{"formula": "HfP2Sb2Zr3", "sg": "Cm", "xc": "DFT (PBEsol)", "average DOS within approximately ±0.4 eV of the Fermi level [states/eV per atom]": 0.298}